DFT results

According to r2SCAN meta-GGA, LaPdRhSbSn (P4/nmm) has an ωp of 4.43 eV, an rms Fermi velocity ⟨v_F²⟩^(1/2) of 6.11 ×10⁵ m/s, a ρ0λ product of 15.9 ×10⁻¹⁶ Ω m², a lowest plasma frequency ωp of 3.44 eV, an ωp,max of 4.85 eV and a product of bulk resistivity and mean free path (ρ0λ) along the optimal axis of 13.5 ×10⁻¹⁶ Ω m².

According to r2SCAN meta-GGA, P2SbTi5 (I4/mcm) has a (ρλ)_max (worst transport axis) of 38.2 ×10⁻¹⁶ Ω m².

At the HSE06 hybrid DFT level, Al2PuAmO6 (Cm) shows a calculated electronic band gap of 1.50 eV.

At the r2SCAN meta-GGA level, AlAu3Ba2Zn4 (P-4m2) shows a density of states at the Fermi energy of 0.51 per eV per atom.

According to r2SCAN meta-GGA, AgBa8Pt4 (Cm) has an ωp of 1.29 eV, an rms Fermi velocity ⟨v_F²⟩^(1/2) of 2.73 ×10⁵ m/s, a ρ0λ product of 86.1 ×10⁻¹⁶ Ω m², a lowest plasma frequency ωp of 1.08 eV, an ωp,max of 1.51 eV and a product of bulk resistivity and mean free path (ρ0λ) along the optimal axis of 63.8 ×10⁻¹⁶ Ω m².

According to r2SCAN meta-GGA, Cu3Pt5 (Cmmm) has a spectral reflectance R(λ) at 450 nm of 64 %, a spectral reflectance R(λ) at 550 nm of 69 %, a spectral reflectance R(λ) at 633 nm of 72 % and a spectral reflectance R(λ) at 650 nm of 73 %.

According to r2SCAN meta-GGA, BaO4Te (I41/a) has a me* of 0.55 m0.

At the r²SCAN + spin-orbit coupling level, LuO6SbSn (P312) shows a hole-band spin splitting of 18 meV, a valence-band spin-splitting strength αv of 0.22 eV Å and a spin splitting of the conduction band of 0.00 meV.